Calculated properties

| formula | system | functional | remark | transition-state energy relative to the isolated neutral passivated site and gas-phase H₂O [eV] |
|---|---|---|---|---|
| silicon dangling bond with two O back-bonds and one Si back-bond near the SiO₂/Si(110) interface | 1.4 Å into the amorphous SiO2 from interface 1, total charge 0, reaction: Si-Cl + H2O → Si-OH + HCl | r²SCAN | one path at one site in one model; a higher saddle may be missing; not checked against measurements | 0.82 |
| Ga DB backed by three N atoms near the interface of SiO₂ with the polar faces of Al₀.₂₅Ga₀.₇₅N | 0.6 Å into the Al0.25Ga0.75N from interface 1, the metal face, (0001), of Al0.25Ga0.75N against SiO2, total charge 0, reaction: among the atoms of Ga-H + H2O, a step that breaks Ga-H and O-H and forms Ga-O and H-H | r²SCAN | one path at one site in one model; a more direct path may be much lower; not checked against measurements | -1.26 |